{"formula": "trigonal WAlN2", "sg": "P3m1", "xc": "DFT (r2SCAN)", "unit-cell edge length a [angstrom]": 2.978, "lattice parameter c [angstrom]": 5.776, "density ρ [g/cc]": 8.940, "average nearest-neighbour interatomic distance [angstrom]": 1.895, "shortest Al nearest-neighbour distance [angstrom]": 1.838, "maximum first-shell bond length around aluminum [angstrom]": 1.868}
{"formula": "monoclinic Cd3SeTe2", "sg": "Cm", "xc": "DFT-PBEsol", "unit-cell edge length a [angstrom]": 14.91, "b lattice parameter [angstrom]": 4.503, "lattice parameter c [angstrom]": 12.68, "density ρ [g/cc]": 5.786, "average nearest-neighbour interatomic distance [angstrom]": 2.698}
{"formula": "trigonal SnGe5C2", "sg": "P3m1", "xc": "r2SCAN+rVV10", "unit-cell edge length a [angstrom]": 3.819, "lattice parameter c [angstrom]": 12.48, "density ρ [g/cc]": 5.327, "average nearest-neighbour interatomic distance [angstrom]": 2.194}
{"formula": "cubic AgCuPtSn", "sg": "F-43m", "xc": "DFT-PBE", "unit-cell edge length a [angstrom]": 6.458, "density ρ [g/cc]": 11.97, "average nearest-neighbour interatomic distance [angstrom]": 2.796}
{"formula": "trigonal GePb7C7Sn", "sg": "P3m1", "xc": "DFT-PBEsol", "remark": "doubtful", "unit-cell edge length a [angstrom]": 3.706, "lattice parameter c [angstrom]": 26.23}
{"formula": "rhombohedral MoCo", "sg": "R-3m", "case": "-0.75% isotropic strain within the (0001) plane", "xc": "DFT-PBE", "unit-cell edge length a [angstrom]": 2.653, "lattice parameter c [angstrom]": 13.03, "density ρ [g/cc]": 9.710, "average nearest-neighbour interatomic distance [angstrom]": 2.653, "shortest Mo nearest-neighbour distance [angstrom]": 2.653, "maximum first-shell bond length around molybdenum [angstrom]": 2.658}
{"formula": "Ti3Co3Ge2Si", "sg": "P-6", "case": "+2% biaxial strain in the (0001) plane", "xc": "DFT-PBEsol", "unit-cell edge length a [angstrom]": 6.154, "lattice parameter c [angstrom]": 3.647, "density ρ [g/cc]": 6.855, "average nearest-neighbour interatomic distance [angstrom]": 2.415, "shortest Ti nearest-neighbour distance [angstrom]": 2.558, "maximum first-shell bond length around titanium [angstrom]": 2.695}
{"formula": "orthorhombic GeV3C3Sn", "sg": "Pmm2", "case": "pressurized to 6 GPa", "xc": "DFT-PBEsol", "unit-cell edge length a [angstrom]": 3.270, "b lattice parameter [angstrom]": 6.642, "lattice parameter c [angstrom]": 5.053, "density ρ [g/cc]": 5.753, "average nearest-neighbour interatomic distance [angstrom]": 1.996, "shortest C nearest-neighbour distance [angstrom]": 1.897}
{"formula": "hexagonal rhenium diboride", "sg": "P6_3/mmc", "measured": "a = 2.9, c = 7.478 Å (hexagonal, powder), density 12.68 g/cm³ (hexagonal, theoretical density from lattice)", "xc": "DFT (r2SCAN)", "unit-cell edge length a [angstrom]": 2.907, "lattice parameter c [angstrom]": 7.471, "density ρ [g/cc]": 12.62, "average nearest-neighbour interatomic distance [angstrom]": 1.959, "shortest Re nearest-neighbour distance [angstrom]": 2.226, "maximum first-shell bond length around rhenium [angstrom]": 2.257}
{"formula": "trigonal InGaAlN3", "sg": "P3m1", "case": "under uniaxial strain of -2.4% in the [0001] direction", "xc": "DFT-PBEsol", "unit-cell edge length a [angstrom]": 3.277, "lattice parameter c [angstrom]": 7.888, "density ρ [g/cc]": 5.739, "average nearest-neighbour interatomic distance [angstrom]": 1.934, "shortest Ga nearest-neighbour distance [angstrom]": 1.932, "maximum first-shell bond length around gallium [angstrom]": 1.983}
{"formula": "PtNi3GeSi3", "sg": "Pm", "case": "+2.4% biaxial strain in the (001) plane", "xc": "DFT-PBE", "unit-cell edge length a [angstrom]": 5.477, "b lattice parameter [angstrom]": 3.536, "lattice parameter c [angstrom]": 5.662, "density ρ [g/cc]": 7.998, "average nearest-neighbour interatomic distance [angstrom]": 2.353, "shortest Si nearest-neighbour distance [angstrom]": 2.293}
{"formula": "trigonal InGaAlAs3", "sg": "P3m1", "xc": "DFT-PBEsol", "unit-cell edge length a [angstrom]": 4.106, "lattice parameter c [angstrom]": 10.09, "density ρ [g/cc]": 4.917, "average nearest-neighbour interatomic distance [angstrom]": 2.481}
{"formula": "monoclinic MgZn3Cr8O16", "sg": "Cm", "xc": "PBE+U", "unit-cell edge length a [angstrom]": 10.36, "b lattice parameter [angstrom]": 6.002, "lattice parameter c [angstrom]": 10.36, "β angle of the conventional unit cell [degrees]": 109.2}
{"formula": "MoReSe4", "case": "isolated sheet, uniaxial ΔL/L0 = +1.6% along the in-plane direction orthogonal to a shortest lattice vector", "xc": "DFT-PBE", "unit-cell edge length a [angstrom]": 3.232, "b lattice parameter [angstrom]": 5.879, "average nearest-neighbour interatomic distance [angstrom]": 2.527, "vertical distance between the top and bottom atoms [angstrom]": 3.560, "shortest Mo nearest-neighbour distance [angstrom]": 2.538, "maximum first-shell bond length around molybdenum [angstrom]": 2.623}
{"formula": "tetragonal Ba2SrCaTi4O12", "sg": "I4/mmm", "case": "-1% isotropic strain within the (110) plane", "xc": "DFT-PBEsol", "unit-cell edge length a [angstrom]": 7.854, "lattice parameter c [angstrom]": 7.754, "density ρ [g/cc]": 5.457, "average nearest-neighbour interatomic distance [angstrom]": 2.103, "shortest Ca nearest-neighbour distance [angstrom]": 2.676, "maximum first-shell bond length around calcium [angstrom]": 2.899}
{"formula": "tetragonal CuZnO2", "sg": "P-4m2", "xc": "DFT-PBE", "unit-cell edge length a [angstrom]": 3.196, "lattice parameter c [angstrom]": 4.717, "density ρ [g/cc]": 5.545, "average nearest-neighbour interatomic distance [angstrom]": 1.985}